Simulation summary

| Compound | Space group | Method | Formation enthalpy [eV per atom] | experiment |
|---|---|---|---|---|
| FrKBr2 | R-3m | PET-MAD-S 1.6+D3(BJ) (machine-learned potential) | -2.07 | - |
| Ag2Zn2In2Te3Se3 | P1 | PBEsol | -0.35 | - |
| NaZnCdGaO4 | I-4 | r²SCAN | -1.72 | - |
| Zr4PdZn | Cmmm | r²SCAN | -0.35 | - |
| α-Bi2SeO5 | - | rVV10 | -1.27 | formation enthalpy = -884.5 kJ/mol (298.15 K, determinations scatter widely, none recommended, decomposition vapour pressure) |
| GaAl3P3Sb | Amm2 | PBEsol | -0.38 | - |
| Tl2GeS | I-42d | LDA | 0.03 | - |
| BaMgTe2 | R-3m | r²SCAN | -1.47 | - |
| Ru2CoAl3 | P4/mmm | MS-PBEl | -0.68 | - |
| Cs2SrOsO6 | Fm-3m | r²SCAN+D3(BJ) | -1.89 | - |
| Hf5C | R-3m | r²SCAN+D3(BJ) | -0.34 | - |
| YSc6AlN8 | Cmmm | PET-MAD-S 1.6 (machine-learned potential) | -2.03 | - |